First-principles data

Crystal & Space group & Functional & Heat of formation [eV atom⁻¹] \\
\hline
La$_3$O$_4$Br & #8 & r2SCAN meta-GGA & -3.46 \\